DFT results

free pair of neutral zirconium and lutetium atoms, lowest electronic state found, relative to the separate atoms by scalar-relativistic MP2 (remark: not checked against measurements) → interaction energy (0.35 Å apart) 9587.3 eV, interaction energy (1.2 Å apart) 82.85 eV, interaction energy (1.3 Å apart) 52.36 eV, interaction energy (1.4 Å apart) 33.02 eV, interaction energy (1.8 Å apart) 3.533 eV, interaction energy (2.4 Å apart) -1.019 eV
an isolated pair of neutral Be and La atoms, lowest electronic state found, relative to the separate atoms by scalar-relativistic ωB97M-V (remark: not checked against measurements) → interaction energy (1.5 Å apart) 6.986 eV, interaction energy (1.6 Å apart) 4.903 eV, interaction energy (1.8 Å apart) 2.507 eV, interaction energy (2 Å apart) 0.808 eV, interaction energy (2.2 Å apart) -0.032 eV, interaction energy (2.4 Å apart) -0.396 eV
free pair of neutral chromium and copper atoms, lowest electronic state found, relative to the separate atoms by scalar-relativistic LDA (remark: not checked against measurements) → interaction energy (2 Å apart) -1.795 eV, interaction energy (2.2 Å apart) -2.159 eV
free pair of neutral krypton and silver atoms, lowest electronic state found, relative to the separate atoms by scalar-relativistic MP2 (remark: not checked against measurements; less sure, as one determinant describes the pair poorly) → interaction energy (0.6 Å apart) 1392.1 eV
free pair of neutral aluminum and xenon atoms, lowest electronic state found, relative to the separate atoms by scalar-relativistic MP2 (remark: not checked against measurements) → interaction energy (3.25 Å apart) 0.034 eV, interaction energy (3.5 Å apart) -0.020 eV
free pair of neutral beryllium and neon atoms, lowest electronic state found, relative to the separate atoms by scalar-relativistic PBE0 (remark: not checked against measurements) → interaction energy (0.6 Å apart) 81.69 eV, interaction energy (0.7 Å apart) 46.07 eV, interaction energy (0.8 Å apart) 26.26 eV, interaction energy (0.9 Å apart) 15.26 eV, interaction energy (1 Å apart) 9.141 eV, interaction energy (1.1 Å apart) 5.718 eV
free pair of neutral carbon and argon atoms, lowest electronic state found, relative to the separate atoms by scalar-relativistic PBE0 (remark: not checked against measurements) → interaction energy (0.1 Å apart) 8153.9 eV, interaction energy (0.125 Å apart) 5740.8 eV, interaction energy (0.15 Å apart) 4258.2 eV, interaction energy (0.2 Å apart) 2573.1 eV, interaction energy (0.25 Å apart) 1655.5 eV, interaction energy (0.3 Å apart) 1106.3 eV
an isolated pair of neutral Kr and Zr atoms, lowest electronic state found, relative to the separate atoms by scalar-relativistic Hartree-Fock (remark: not checked against measurements) → interaction energy (0.7 Å apart) 713.6 eV, interaction energy (0.8 Å apart) 452.4 eV, interaction energy (0.9 Å apart) 299.1 eV, interaction energy (1 Å apart) 201.9 eV, interaction energy (1.1 Å apart) 138.8 eV, interaction energy (1.2 Å apart) 95.56 eV
an isolated pair of neutral Re and Pb atoms, lowest electronic state found, relative to the separate atoms by scalar-relativistic PBE0 (remark: not checked against measurements; lacks spin-orbit coupling, which matters here) → interaction energy (2 Å apart) 3.024 eV, interaction energy (2.2 Å apart) -0.480 eV, interaction energy (2.4 Å apart) -1.766 eV
free pair of neutral oxygen and silver atoms, lowest electronic state found, relative to the separate atoms by scalar-relativistic ωB97M-V (remark: not checked against measurements) → interaction energy (1.1 Å apart) 30.28 eV, interaction energy (1.2 Å apart) 17.63 eV, interaction energy (1.3 Å apart) 9.735 eV, interaction energy (1.4 Å apart) 4.918 eV, interaction energy (1.5 Å apart) 1.907 eV, interaction energy (1.6 Å apart) 0.017 eV
free pair of neutral rhodium and mercury atoms, lowest electronic state found, relative to the separate atoms by scalar-relativistic CCSD(T) (remark: not checked against measurements) → interaction energy (1.5 Å apart) 34.27 eV, interaction energy (1.6 Å apart) 22.24 eV, interaction energy (1.8 Å apart) 8.946 eV, interaction energy (2 Å apart) 3.122 eV, interaction energy (2.2 Å apart) 0.615 eV, interaction energy (2.4 Å apart) -0.230 eV
free pair of neutral silicon and palladium atoms, lowest electronic state found, relative to the separate atoms by scalar-relativistic CCSD(T) (remark: not checked against measurements) → interaction energy (1.2 Å apart) 35.49 eV, interaction energy (1.3 Å apart) 20.73 eV, interaction energy (1.4 Å apart) 11.36 eV, interaction energy (1.5 Å apart) 5.443 eV, interaction energy (1.6 Å apart) 1.687 eV, interaction energy (1.8 Å apart) -2.078 eV
free pair of neutral cobalt and tungsten atoms, lowest electronic state found, relative to the separate atoms by scalar-relativistic MP2 (remark: not checked against measurements) → interaction energy (0.3 Å apart) 10879.4 eV, interaction energy (0.35 Å apart) 7187.5 eV, interaction energy (0.4 Å apart) 4844.5 eV, interaction energy (0.8 Å apart) 384.7 eV, interaction energy (0.9 Å apart) 218.2 eV
free pair of neutral molybdenum and tin atoms, lowest electronic state found, relative to the separate atoms by scalar-relativistic ωB97M-V (remark: not checked against measurements) → interaction energy (2.4 Å apart) -0.918 eV
free pair of neutral cobalt and nickel atoms, lowest electronic state found, relative to the separate atoms by scalar-relativistic PBE0 (remark: not checked against measurements) → interaction energy (0.25 Å apart) 8054.1 eV, interaction energy (0.3 Å apart) 5205.4 eV, interaction energy (0.35 Å apart) 3551.0 eV, interaction energy (0.4 Å apart) 2472.9 eV, interaction energy (0.45 Å apart) 1689.3 eV, interaction energy (0.5 Å apart) 1175.4 eV
free pair of neutral tellurium and platinum atoms, lowest electronic state found, relative to the separate atoms by scalar-relativistic LDA (remark: not checked against measurements) → interaction energy (0.4 Å apart) 8678.1 eV, interaction energy (0.45 Å apart) 6040.1 eV, interaction energy (0.5 Å apart) 4354.2 eV, interaction energy (0.6 Å apart) 2428.7 eV, interaction energy (0.7 Å apart) 1398.2 eV, interaction energy (0.8 Å apart) 827.5 eV